{"compound": "Al3CuV12", "space_group": "Pmmm, no. 47", "method": "DFT-r2SCAN", "nearest neighbours (V–V) [Å]": 2.27, "nearest neighbours (V–Cu) [Å]": 2.64, "nearest neighbours (V–Al) [Å]": 2.65}
{"compound": "AlLa2Pd6", "space_group": "R-3m, no. 166", "method": "DFT-r2SCAN", "nearest neighbours (Pd–Al) [Å]": 2.48, "nearest neighbours (La–Pd) [Å]": 2.97}
{"compound": "(NH4)2PtBr6", "space_group": "Fm-3m", "method": "r2SCAN+rVV10", "nearest neighbours (N–H) [Å]": 1.03, "nearest neighbours (Pt–Br) [Å]": 2.48}
{"compound": "HPSe3Tl", "space_group": "C2/m, no. 12", "method": "r2SCAN+rVV10", "nearest neighbours (H–Se) [Å]": 1.76, "nearest neighbours (P–Se) [Å]": 2.14, "nearest neighbours (Tl–Se) [Å]": 3.24}
{"compound": "Au6Mn2Rh", "space_group": "C2/m, no. 12", "method": "DFT-r2SCAN", "nearest neighbours (Mn–Rh) [Å]": 2.73, "nearest neighbours (Au–Au) [Å]": 2.77, "nearest neighbours (Mn–Au) [Å]": 2.78}
{"compound": "Al5Ti3", "space_group": "Pmmm, no. 47", "method": "DFT-r2SCAN", "nearest neighbours (Ti–Al) [Å]": 2.72, "nearest neighbours (Al–Al) [Å]": 2.76}
{"compound": "AlGaS5Sr2", "space_group": "Cmc21, no. 36", "method": "DFT-r2SCAN", "nearest neighbours (Ga–S) [Å]": 2.22, "nearest neighbours (Al–S) [Å]": 2.25, "nearest neighbours (Sr–S) [Å]": 2.97}
{"compound": "AtO3Tl", "space_group": "R3m, no. 160", "method": "DFT-r2SCAN", "nearest neighbours (At–O) [Å]": 1.96, "nearest neighbours (Tl–O) [Å]": 2.99}